Computed values

The C interstitial in beta-silicon nitride (total spin moment of 1 μB in the -1 charge state and 0 μB in the -2 charge state, with a metastable structure in the -2 charge state) was studied in r2SCAN + one-dimensional multiphonon theory with HSE06 coupling (remark: one vibration describes it poorly; from an extrapolated curve; other routes probably dominate; depends on where the coupling is taken; such values missed their lab check badly, and real capture can be far faster), where its direct MPE hole capture cross section at 300 K (initial charge -2) equals 3.5e-18 cm². C at the Si position in α-quartz silica [P3221] (total magnetic moment 1 μB for q = +1 and 0 μB for q = 0) was studied in DD-r2SCAN + one-dimensional multiphonon theory with HSE06 coupling (remark: one vibration describes it poorly; the carrier changes its orbital on the way; from an extrapolated curve; near or past the s-wave limit, so it only shows fast capture; such values missed their lab check badly, and real capture can be far faster), where its direct MPE hole capture cross section at 300 K (initial charge 0) equals 2.5e-14 cm². Within r2SCAN + one-dimensional multiphonon theory with HSE06 coupling, the Rh interstitial in gallium nitride (GaN) (total spin moment of 1 μB in the 0 charge state and 0 μB in the -1 charge state, with a metastable structure in the 0 charge state) (remark: from an extrapolated curve; other routes probably dominate; such values missed their lab check badly, and real capture can be far faster) is found to have a direct MPE hole capture cross section at 300 K (initial charge -1) of 1.5e-21 cm². Within DD-r2SCAN + one-dimensional multiphonon theory with HSE06 coupling, Co at the Hf position in monoclinic hafnium oxide (total magnetic moment 4 μB for q = -1 and 3 μB for q = -2) (remark: the host also self-traps holes; from an extrapolated curve; other routes probably dominate; depends on where the coupling is taken; such values missed their lab check badly, and real capture can be far faster) is found to have a direct MPE hole capture cross section at 300 K (initial charge -2) of 3.2e-20 cm². Within HISS + one-dimensional multiphonon theory with HSE06 coupling, the vacancy–B complex (v_{Si}–B_{Ge}) in zinc-blende SiGe (ordered compound, not a random alloy, M_tot(q = -1) = 2 μB, M_tot(q = -2) = 1 μB) (remark: the spin is unsure; the pair isn't bound at some charges; from an extrapolated curve; such values missed their lab check badly, and real capture can be far faster) is found to have an electron capture cross-section σ_n at 300 K via direct multiphonon emission, defect charge q = -1 before capture of 1.4e-16 cm². Vanadium at the In position in cubic indium oxide (on In bonded to 6 O at 2.19 Å on average, magnetization 1 μB per cell at charge +1 and 2 μB per cell at charge 0) was studied in HSE06 + one-dimensional multiphonon theory (remark: the carrier changes its orbital on the way; the host also self-traps holes; from an extrapolated curve; other routes probably dominate; such values missed their lab check badly, and real capture can be far faster), where its direct MPE hole capture cross section at 300 K (initial charge 0) equals 1.1e-20 cm², its direct MPE hole capture cross section at 150 K (initial charge 0) equals 3.2e-21 cm², its direct MPE hole capture cross section at 450 K (initial charge 0) equals 4.4e-20 cm², its C_p (300 K, direct multiphonon capture, defect charge q = 0 before capture) equals 5.8e-14 cm³/s and its E_a of the hole-capture cross-section σ_p(T) around 300 K (initial charge state q = 0) equals 0.08 eV. The Ag interstitial in 4H-silicon carbide [P63mc] (total magnetic moment 0 μB for q = +1 and 1 μB for q = 0) was studied in HSE06 + one-dimensional multiphonon theory (remark: one charge is never the lowest (negative U); one vibration describes it poorly; from an extrapolated curve; other routes probably dominate; such values missed their lab check badly, and real capture can be far faster), where its electron capture cross-section σ_n at 300 K via direct multiphonon emission, defect charge q = +1 before capture equals 7.6e-17 cm², its electron capture cross-section σ_n at 150 K via direct multiphonon emission, defect charge q = +1 before capture equals 7.8e-20 cm², its electron capture cross-section σ_n at 450 K via direct multiphonon emission, defect charge q = +1 before capture equals 6.9e-16 cm², its direct multiphonon rate coefficient for electron capture at T = 300 K into the defect with initial charge q = +1 equals 1.5e-09 cm³/s and its thermal activation energy of σ_n near 300 K, electron capture at q = +1 equals 0.18 eV. The vacancy–Bi complex (v_{Si}–Bi_{Si}) in silicon (Si) (total magnetic moment 1 μB for q = 0 and 2 μB for q = -1) was studied in HISS + one-dimensional multiphonon theory with HSE06 coupling (remark: the spin is unsure; may be a broken-symmetry spin state; other routes probably dominate; such values missed their lab check badly, and real capture can be far faster), where its electron capture cross-section σ_n at 300 K via direct multiphonon emission, defect charge q = 0 before capture equals 1.4e-16 cm². S at the O position in monoclinic zirconia (O site with Zr coordination number 3 and average bond distance 2.09 Å, supercell moment 1 μB for charge +3, 0 μB for charge +2, metastable atomic arrangement for charge +2) was studied in r2SCAN + one-dimensional multiphonon theory with HSE06 coupling (remark: it has rearranged away from the named sites; one charge is never the lowest (negative U); the host also self-traps holes; the repulsion is overstated; such values missed their lab check badly, and real capture can be far faster), where its direct MPE hole capture cross section at 300 K (initial charge +2) equals 2.7e-20 cm². Within HSE06 + one-dimensional multiphonon theory, Ir on Al's site in alpha-Al2O3 [R-3c] (net spin 2 μB at charge +2 and 1 μB at charge +1) (remark: from an extrapolated curve; such values missed their lab check badly, and real capture can be far faster) is found to have a direct MPE hole capture cross section at 300 K (initial charge +1) of 2.7e-19 cm², a direct MPE hole capture cross section at 150 K (initial charge +1) of 3.7e-20 cm², a direct MPE hole capture cross section at 450 K (initial charge +1) of 6.4e-19 cm², a C_p (300 K, direct multiphonon capture, defect charge q = +1 before capture) of 2.1e-12 cm³/s and an E_a of the hole-capture cross-section σ_p(T) around 300 K (initial charge state q = +1) of 0.06 eV. Te at the O position in beta-gallium oxide (on O bonded to 3 Ga at 1.91 Å on average, magnetization 1 μB per cell at charge +5 and 0 μB per cell at charge +4) was studied in HSE06 + one-dimensional multiphonon theory (remark: it has rearranged away from the named sites; one charge is never the lowest (negative U); the same atoms are lower as another defect; an unsure charge correction; from an extrapolated curve; other routes probably dominate; such values missed their lab check badly, and real capture can be far faster), where its electron capture cross-section σ_n at 300 K via direct multiphonon emission, defect charge q = +5 before capture equals 3.5e-22 cm², its electron capture cross-section σ_n at 150 K via direct multiphonon emission, defect charge q = +5 before capture equals 1.9e-23 cm², its electron capture cross-section σ_n at 450 K via direct multiphonon emission, defect charge q = +5 before capture equals 5.3e-21 cm², its direct multiphonon rate coefficient for electron capture at T = 300 K into the defect with initial charge q = +5 equals 7.9e-15 cm³/s and its thermal activation energy of σ_n near 300 K, electron capture at q = +5 equals 0.15 eV. Rh on Ga's site in InGaZnO4 [P2/m] (with its cations ordered, net spin 0 μB at charge +2 and 1 μB at charge +1) was studied in r2SCAN + one-dimensional multiphonon theory with HSE06 coupling (remark: a lower electronic state was found; one charge would lose its carrier to a band; such values missed their lab check badly, and real capture can be far faster), where its direct MPE hole capture cross section at 300 K (initial charge +1) equals 2.1e-22 cm².